formula & space group & functional & result \\
\hline
La₃O₂N & Fddd & r²SCAN & mean La Bader volume 20.6 Å³; mean O Bader volume 13.8 Å³; mean N Bader volume 15.6 Å³ \\
MnCs₄SbCl₁₂ & P4/mmm & r²SCAN+U+rVV10 & mean Bader effective charge QB of Cs 0.87 e; mean Bader effective charge QB of Mn 1.61 e; mean Bader effective charge QB of Sb 2.32 e; mean Bader effective charge QB of Cl -0.62 e \\
Al₁₆Pt₉Y₂ & Immm & r²SCAN & first-neighbor distance r(Pt–Al) 2.46 angstrom; first-neighbor distance r(Y–Pt) 3.25 angstrom \\
MgSc2Te4 & Fd-3m & r²SCAN+rVV10 shifted to the HSE06 gap & long-wavelength refractive index 2.86; ε∞ 8.17; refractive index at 589 nm 3.64; direct optical absorption onset E_onset at 1 μm⁻¹ 1.69 eV; calculated absorption edge offset above Eg 0.56 eV; direct optical absorption onset E_onset at 10 μm⁻¹ 2.23 eV \\
Y5Te6 & C2/m & r²SCAN+rVV10 & volume 31 Å³ per atom \\
CdPbI₂Br₂ & C2/m & r²SCAN+rVV10 shifted to the HSE06 gap & n (λ = 589 nm, E at 40° to a) 2.29; refractive index along the b axis at 589 nm 2.33; n at 589 nm along the indicatrix axis 12° from the crystallographic c axis 2.42 \\
SeS & C2 & r²SCAN+rVV10 & number of 4p electrons per selenium atom in filled states 4.0; occupied Se 4p band centre relative to the VBM -2.89 eV; number of 3p electrons per sulfur atom in filled states 4.1; occupied S 3p band centre relative to the VBM -3.50 eV \\
Sr2NiP2 & C2/m & r²SCAN & first-neighbor distance r(Ni–P) 2.23 angstrom; first-neighbor distance r(Sr–P) 3.07 angstrom \\